Computed values

Task: estimate the DFT-r2SCAN result for Sc7Co2Te2 (space group Imm2, No. 44).
Answer: bulk modulus 74 GPa